compound & symmetry & case & theory & result \\
\hline
ordered Sn0.1Ge0.3Si0.6 & I-4m2, tetragonal & - & PET-OMAD-S (machine-learned potential) & atomic volume 22.0 Å3/atom \\
CBr2O4 & Pna21, orthorhombic & - & r²SCAN+rVV10 & electron effective mass 2.61 m_e \\
TaAs2 & C2/m, monoclinic & [010]–[001] shear strain: +1.5% & DFT (r2SCAN) & power reflection coefficient at 589 nm 47.14 %; n at 589 nm 4.684; k at 589 nm 1.771; n at 193 nm 1.794; k at 193 nm 2.836 \\
K2PuCl6 & P-3m1, trigonal & - & HISS & hole effective mass (harmonic mean over directions) 3.021 m_e; highest spin magnetic moment among all atomic sites 3.929 μB \\
HfRuGa2 & Cmcm, orthorhombic & - & DFT (r2SCAN) & ΔH_f -0.48 eV atom⁻¹ \\
Mg4Sc6HfZr & I4/mmm, tetragonal & (001) in-plane biaxial strain of +2% & DFT (r2SCAN) & lattice parameter a 4.704 angstrom; lattice parameter c 25.82 angstrom; ρ 3.701 g/cm3; average nearest-neighbor distance ⟨d_NN⟩ 3.170 angstrom; shortest center-to-vertex distance in the Mg coordination polyhedron 3.176 angstrom; longest Mg–X distance (X = first-shell neighbor) 3.326 angstrom \\
CrCo2Ge & P4/mmm, tetragonal & - & PBEsol+DMFT & largest screened d-shell local moment in the paramagnetic phase 2.906 μB; highest instantaneous on-site magnetic moment of the d electrons 3.288 μB \\
SrPbTeO6 & P312, trigonal & - & DFT (r2SCAN) & atomic volume 15.3 Å3/atom \\